Simulation summary

1. Al (space group Fm-3m), Si-F pair (Si on Al's site and F off-centre on a vacant Al site), 108-site supercell, 4.48 Å apart, on lattice sites 4.88 Å apart, sharing 1 host neighbour, F beside 3 Al: DFT (r2SCAN) shortest F-Al distance 1.93 Å, displacement of F off the lattice site 1.56 Å